Computed values

Crystal	Symmetry	Case	Theory	Remark	Result
L12 FePd3	-	at 7.5 GPa	hybrid DFT (HSE06)	-	mean atomic volume 13.9 Å³/atom
orthorhombic AgAlSeTe	I212121	-	DFT (PBEsol)	-	calculated energy band gap 0.96 eV
rhombohedral B7NAs6	R3	-	DFT (r2SCAN)	-	D_calc 5.182 g cm⁻³; average nearest-neighbor distance 1.893 Å; lattice parameter a 8.643 Å; c 8.012 Å; average B-site bond length (first coordination sphere) 1.938 Å
Ga4GeO4	I-4	-	r2SCAN+D3(BJ)-ATM	-	average ε∞ 5.574; orientationally averaged refractive index in the long-wavelength limit 2.361
MgCdSSe	Pmm2	-0.8% biaxial strain in the (010) plane	hybrid DFT (HSE06)	-	calculated Eg^dir 2.609 eV
trigonal Hf3SnSe5Te3	P3m1	-	hybrid DFT (HSE06)	-	DOS within ~0.4 eV of EF 0.140 states/eV per atom
KNaCdSe2	I-4m2	-	hybrid DFT (HSE06)	doubtful: it includes the strain energy of another functional's geometry	ΔEf -1.03 eV atom⁻¹
rhombohedral indium aluminum antimonide In5Al2Sb7	R3m	-	DFT (r2SCAN)	-	ΔEf -0.23 eV atom⁻¹
Ga3Al2As4Sb	Imm2	-	PET-OMat-S (machine-learned potential)	-	B0 58 GPa
wurtzite indium phosphide	P63mc	-1.6% uniaxial strain along [11-20]	MACE-MPA-0 (machine-learned potential)	-	strain-induced change in total energy 1.609 meV/atom; uniaxial tensile stress (negative in compression) -1.215 GPa
orthorhombic Ni3Pd3In2Sn4 intermetallic	Imm2	-	hybrid DFT (HSE06)	-	DOS within ~0.4 eV of EF 0.252 states/eV per atom; energy of mixing ΔE_mix (reference states: Ni3InSn2 and Pd3InSn2, both in space group P6/mmm) 25.78 meV/atom
Al5P3O3	Pmm2	-	DFT (PBEsol)	-	electron effective mass 0.35 m_0
Mo3W5	I-4m2	-	hybrid DFT (HSE06)	doubtful: it includes the strain energy of another functional's geometry	ΔEf 0.00 eV atom⁻¹
tetragonal Rb2NbSeCl5	I4mm	at 6 GPa	PET-MAD-S 1.6 (machine-learned potential)	-	mean atomic volume 23.7 Å³/atom
cubic carbon ditelluride	Pa-3	-	r2SCAN+D3(BJ)	-	lattice parameter a 7.562 Å; D_calc 4.104 g cm⁻³; average nearest-neighbor distance 1.904 Å; minimum distance from Te to its nearest neighbors 1.904 Å; distance from Te to its farthest first-shell neighbor 1.904 Å
Ba4As2BrI	R-3m	-	DFT (r2SCAN)	-	total (electronic + ionic) dielectric constant 12.6
orthorhombic titanium tantalum silicide TiTa3Si2	Fmm2	-	PET-OMat-S (machine-learned potential)	-	highest phonon frequency at q = 0 for the cell used in the calculation 422.8 1/cm
Sb4S5	P21	-	rVV10	-	hole effective mass (harmonic mean over directions) 1.042 m_0; VRH shear modulus G 5.55 GPa; E_VRH 14.81 GPa; Poisson's ratio (Hill) 0.335
tetragonal scandium palladium oxide Sc3PdO	I4/mcm	-	hybrid DFT (HSE06)	-	calculated energy band gap 0.00 eV
orthorhombic indium gallium aluminum antimonide InGa2AlSb4	Amm2	-	hybrid DFT (HSE06)	-	ΔEf -0.24 eV atom⁻¹
monoclinic calcium tantalum oxide Ca3Ta2O8	C2/m	-	DFT (PBEsol)	without LO-TO splitting	highest optical phonon frequency at Γ 890 1/cm
orthorhombic IrCu3 intermetallic	Pmm2	-	AM05	-	ΔEf 0.12 eV atom⁻¹
trigonal Cd2Be2SSe3	P3m1	-	hybrid DFT (HSE06)	-	calculated energy band gap 2.10 eV
cubic magnesium iron hydride	Fm-3m	at 20 GPa	DFT (PBEsol)	-	electron effective mass 0.91 m_0